{"compound": "adsorbed CHC(CF3)O on Rh(100)", "method": "rev-vdW-DF2", "d(C_ads–Rh_surf), shortest [Å]": 1.99, "d(O_ads–Rh_surf), shortest [Å]": 2.08, "C-H bond length of the adsorbed species [Å]": 1.10, "d_max(C-C) within the adsorbate [Å]": 1.53, "C-O bond length of the adsorbed species [Å]": 1.35, "longest C–F bond in the adsorbed species [Å]": 1.36}